One impact of a neutral 14.3 eV Xe atom on pristine platinum (111) surface (at peak projectile force in an impact at 45° to the surface normal on a slab at 0 K, incoming line at perpendicular distances of 1.09 and 1.00 Å from two uppermost Pt atoms) was studied in r2SCAN molecular dynamics (remark: one trajectory, not a mean), where its force felt by the impacting particle equals 25.1 eV/Å, its r_NN(projectile–Pt) equals 1.98 Å, its depth of the projectile relative to the highest host atom (positive below, negative above) equals -1.76 Å and its projectile kinetic energy equals 6.08 eV.
One impact of a neutral 5 eV F atom on pristine tungsten (110) surface (θ_i = 0° from the normal, aim point 0.1 Å off the topmost W, impact parameter b = 0.10 Å (top W) and 1.48 Å (W, 2.1 Å deep), T_slab = 0 K, at peak projectile force F_max) was studied in r2SCAN molecular dynamics (remark: one trajectory, not a mean), where its force felt by the impacting particle equals 54.2 eV/Å, its r_NN(projectile–W) equals 1.38 Å and its depth of the projectile relative to the highest host atom (positive below, negative above) equals -1.39 Å.
Within r2SCAN molecular dynamics, one impact of a neutral 14 eV Ar atom on graphite cut parallel to the (0001) plane (at peak projectile force in an impact at 60° to the surface normal on a slab at 0 K, incoming line at perpendicular distances of 1.42 and 1.17 Å from two uppermost C atoms) (remark: one trajectory, not a mean) is found to have a force felt by the impacting particle of 8.4 eV/Å, a r_NN(projectile–C) of 2.20 Å, a depth of the projectile relative to the highest host atom (positive below, negative above) of -1.92 Å and a projectile kinetic energy of 10.15 eV.
Within r2SCAN molecular dynamics, one impact of a neutral 25 eV Ar atom on clean Si(100)-p(2×2) asymmetric-dimer surface after addition of 10.2 Cl/nm² (incident along the normal, aimed at a point 0.1 Å from the highest Si atom, on a line that passes 1.85 Å from Cl 1.0 Å above the top and 0.10 Å from Si at the top, slab at 0 K, at the moment of the greatest force on the projectile) (remark: one trajectory, not a mean) is found to have a force felt by the impacting particle of 34.4 eV/Å, a r_NN(projectile–Si) of 1.59 Å, a depth of the projectile relative to the highest host atom (positive below, negative above) of -1.42 Å and a projectile kinetic energy of 3.60 eV.
One impact of a neutral 50 eV Ar atom on fluorinated (-111) surface of monoclinic HfO2 with 18.3 fluorine atoms per square nanometer (incident along the normal, aimed at a point 0.1 Å from the middle of the widest gap between the top atoms, on a line that passes 1.73 Å from F 1.0 Å above the top and 1.85 Å from F 0.3 Å above the top, slab at 0 K, at the moment of the greatest force on the projectile) was studied in r2SCAN molecular dynamics (remark: one trajectory, not a mean), where its force felt by the impacting particle equals 123.0 eV/Å, its r_NN(projectile–Hf) equals 1.43 Å, its depth of the projectile relative to the highest host atom (positive below, negative above) equals -0.80 Å and its projectile kinetic energy equals 6.66 eV.
Within r2SCAN molecular dynamics, one impact of a neutral 50 eV Ar atom on NH2- and NH-terminated a-Si3N4 (rearranged structure) (incident along the normal, on a line that passes 1.12 Å from N 4.2 Å below the top and 0.41 Å from Si 5.2 Å below the top, slab at 0 K, at the moment of the greatest force on the projectile) (remark: one trajectory, not a mean; a learned potential made the glass) is found to have a force felt by the impacting particle of 47.9 eV/Å, a r_NN(projectile–Si) of 1.48 Å, a depth of the projectile relative to the highest host atom (positive below, negative above) of 4.05 Å and a projectile kinetic energy of 15.92 eV.